DFT results

We ran r2SCAN on the nickel copper zinc silicide Ni₂CuZn₂Si in P4/mmm and found that its net magnetic moment is 0.00 μB/atom. We ran r2SCAN on Sc3TaC2 in R-3m and found that its theoretical band gap is 0.00 eV.